Computed values

1. hexagonal La2O3, defect pair of a nitrogen-on-oxygen substitution and a germanium-on-lanthanum substitution, charge +1, spin 1/2, on the O site with 4 La at a mean 2.39 Å, about C1 symmetry, nucleus: La with 7 O at 2.34 to 2.88 Å and 1 N at 3.04 Å, 3.04 Å from the atom with the most spin: hybrid DFT (HSE06) (remark: this charge is never the stable one; the isotropic part lacks core polarization) ¹³⁹La Fermi contact hyperfine coupling -12.0 MHz, ¹³⁹La dipolar hyperfine term A_dip (A∥ = A_iso + 2A_dip) -0.32 MHz
2. Zn on Hf's site near the interface of amorphous HfO2 on amorphous InGa3Zn2O8, 0.9 Å into the amorphous HfO2 from interface 2, at a site bonded to 6 O: hybrid DFT (HSE06) (remark: one site in one model; a metastable level; includes a wider rearrangement of the stack; involves a charge at which the stack's own anions bond to each other; not converged with the cell's size; this method missed its lab check; includes rebonding) vertical charge transition level above the VBM of amorphous InGa3Zn2O8 (charge +1 → +2) 0.03 eV, relaxation energy after the vertical transition from charge +1 to +2 1.07 eV, ΔQ (+2/+1) 13.5 amu^½ Å
3. vitreous Hf2Si2O5N2, reaction Hf-N + H2 → Hf-H + H-N of one molecule with one Hf-N bond, at one 2.01 Å bond picked for a low transition state, with the attacked Hf bonded to 3 O and 2 N, and the leaving N to 4 Hf at angles of 96°, 103° and 151° to the bond, at the transition state: r2SCAN+rVV10 (remark: a learned potential made the glass; the attacked bond doesn't fully break) partial charge of the attacked hafnium from Bader analysis 2.44 e, Bader charge of the leaving nitrogen -1.65 e, Bader charge of the molecule's attacking hydrogen -0.39 e, Bader charge on the transferred H atom 0.25 e
4. amorphous InGaZnO_x (In/Ga/Zn molar ratio 2/3/1), O atom (bonded to 1 In and 3 Ga; to 1 In and 2 Ga without the defect; 3.53 Å from the defect) at an O vacancy holding two H (charge +2; as one H on metal and a hydroxyl; the missing O was bonded to 1 In and 2 Ga; nearest metals Ga at 1.9 Å, In at 1.9 Å, Ga at 3.1 Å, Ga at 3.2 Å and Ga at 3.6 Å): DFT (r2SCAN) (remark: not checked against measurements; a learned potential made the glass; includes a lasting rearrangement of the glass; without the cell's charged background, about 0.2 eV higher per unit of positive charge; with the core hole its sign may differ) initial-state O 1s core-level binding energy shift relative to the O average in the defect-free film 0.24 eV, change in the atom's initial-state O 1s binding energy on introducing the defect 0.28 eV
5. α-quartz O2Si, defect pair of hydrogen at an interstitial site and a nitrogen-on-oxygen substitution, net spin moment: 1 μB for charge +1, 0 μB for charge 0: hybrid DFT (HSE06) ΔQ (+1/0) 1.89 amu^½ Å, max. atomic displacement, +1/0 0.17 angstrom
6. amorphous In-Ga-Zn oxide (In:Ga:Zn = 2:1:3), O atom (bonded to 1 In and 3 Zn; 3.13 Å from the defect) at an O vacancy holding one H (charge -1; as H on metal; the missing O was bonded to 2 In and 2 Zn; nearest metals Zn at 1.8 Å, Zn at 1.9 Å, In at 2.4 Å, In at 3.1 Å and Zn at 3.5 Å): LAK on r2SCAN geometries (remark: such values missed their lab check; a learned potential made the glass; the structure isn't a minimum in HSE06; it may ionize in a larger cell; metals trap two of the electrons, and in HSE06 such forms are almost never as stable as charge +1) C_Q (e²qQ/h) of ¹⁷O -1.71 MHz
7. adsorbate-free 4H-SiC(11-20) surface, C atom (bonded to 3 H and Si; one of 3 alike) of intact adsorbed SiMe3Cl, adsorbed at an areal density of 0.93/nm²: r2SCAN ΔSCF on r2SCAN+rVV10 geometries (remark: its lab check passed, but had no case like this; at best metastable, as a reacted form is lower) EB(C 1s) (adsorbate-free surface E_vac = 0, calibrated to one experimental line) 290.19 eV, C 1s core-level shift with respect to the substrate line 2.38 eV, C 1s core-level shift excluding final-state screening, relative to the same line of the substrate 0.63 eV, C 1s final-state shift vs. the substrate line 1.75 eV
8. Al7BN8 [Cm, no. 8], barium-on-aluminum substitution, ordered alloy, Wyckoff position 4b, coordinated by 4 N at an average distance of 1.90 Å: DFT (r2SCAN) (remark: a lower state may be missing; the spin is unsure) number of unpaired electrons in the +3 charge state 2, number of unpaired electrons in the 0 charge state 1, number of unpaired electrons in the -1 charge state 0.0, Ba site-projected magnetic moment inside the PAW augmentation sphere, defect charge +3 0.01 Bohr magnetons
9. bare α-Al2O3(1-102) slab, ordered monolayer of the phosphonic acid C4H11O3P (R-PO(OH)2 → RPO3H* + H*, R = butyl, H* on a surface anion), 4.11 molecules per square nanometre, with 1 in the computational cell: r2SCAN+rVV10 on rev-vdW-DF2 geometries (remark: not checked against measurements) reaction energy per molecule relative to the uncoated surface and gas-phase molecules (negative = favorable) -4.59 eV
10. COOH on Ru(0001) with 5.9 preadsorbed Cl atoms per nm², lateral cell area: 1.02 nm²: rev-vdW-DF2 q_Bader(ads) -0.34 e, work function change upon adsorption, ΔΦ 0.27 eV, highest harmonic vibrational frequency of the adsorbate 3548 cm^-1
11. ZnTe [F-43m], Ge on Zn's site, net spin 1 μB at charge +1 and 0 μB at charge 0: HISS (remark: such values missed their lab check) reorganisation energy λ for q = +1, starting at the q = 0 equilibrium geometry 0.27 eV, Huang–Rhys factor S for relaxation in charge state +1 from the geometry of charge state 0 18, effective phonon energy ħΩ in charge state +1, along the +1/0 configuration coordinate 14 meV, reorganisation energy λ for q = 0, starting at the q = +1 equilibrium geometry 0.30 eV, Huang–Rhys factor S for relaxation in charge state 0 from the geometry of charge state +1 20, effective phonon energy ħΩ in charge state 0, along the +1/0 configuration coordinate 15 meV
12. Si vacancy near the interface of a SiO2 layer on 4H-SiC(1-100), on the 4H-SiC side, 5.5 Å from interface 1, site with 4 C nearest neighbors: hybrid DFT (HSE06) (remark: one site in one model; a metastable level; the defect moves or rebonds away from this site; this method missed its lab check) thermodynamic charge-state transition energy (+1/-1) measured from the valence band top of 4H-SiC 2.17 eV
13. Cl atom transfer from adsorbed Al(CH3)2Cl to the Al-terminated Ni2Al3(10-11) surface, leaving Al(CH3)2*: optB88-vdW//rev-vdW-DF2 (remark: the same calculation in rev-vdW-DF2 missed its lab check) reaction barrier measured from the adsorbed reactant 0.28 eV, energy of the activated complex relative to the reactant in the gas phase -1.48 eV
14. formation of V(SiCl3)Cl3 from VCl4 and SiCl2 via gas-phase insertion: ωB97X-D3(BJ) d(V–Cl) of the broken bond in the product 3.65 angstrom, product Mayer bond order for the broken vanadium–chlorine bond 0.04, V–Si internuclear separation for the product's new bond 2.42 angstrom, Mayer bond order of the new V-Si bond in the product 0.91, Si–Cl internuclear separation for the product's new bond 2.03 angstrom, Mayer bond order of the new Si-Cl bond in the product 1.23
15. F-Si(110) surface with each top Si atom singly terminated, etch step (*Si)(*SiF)2SiF + H2O(g) → (*Si)(*SiF)2Si(OH) + HF(g) (H2O replacing F), 1.25 nm² slab model: HSE06-D3(BJ)//r2SCAN+rVV10 (remark: its k-points omit Γ, so the gap may be too wide) calculated thin-slab bandgap (before the etch step, surface states included) 2.43 eV, highest occupied level of the slab relative to the vacuum level before reaction -7.38 eV, slab LUMO energy vs. vacuum before the reaction step -4.95 eV, calculated Eg of the thin slab at the TS, surface states included 2.43 eV, calculated electronic band gap of the thin slab model at the end of the step, including surface states, with any evolved gas removed 2.43 eV, highest occupied eigenvalue of the reacted slab, referenced to the vacuum level, with no gas-phase products present -7.24 eV
16. HfN [Fm-3m, no. 225], interstitial argon (Ar_{i}) diffusion, stable configuration: substitutional Ar plus the N it ejects, evaluated at the highest-energy saddle for three-dimensional diffusion, 4 N and 6 Hf around Ar, host N shifted out of lattice positions: DFT (r2SCAN) Bader charge on Ar -0.32 e, argon atomic volume V from Bader partitioning 14.2 Å³